- AgBSi$_{4}$N$_{4}$ (P$\bar{4}$3m, no. 215): DFT (r2SCAN) minimum optical phonon frequency ω$_{min}$ at the Γ point (imaginary modes negative) -47.49 cm^-1
- rhombohedral Se (R$\bar{3}$, no. 148), P = 3 GPa: rSCAN directionally averaged hole effective mass (harmonic mean) 1.479 m_0; vs measured: Se (trigonal, P3121) at ambient pressure: hole mass 1.4 m_e (density-of-states)
- Fe$_{2}$As$_{2}$N$_{3}$Br$_{3}$ (P1, no. 1), in the Fe$_{2}$P$_{2}$N$_{3}$Br$_{3}$ lattice: hybrid DFT (HSE06) calculated band gap 1.61 eV
- Mg4ZnCdO6 (C2): DFT (r2SCAN) CBM effective mass 0.31 m_0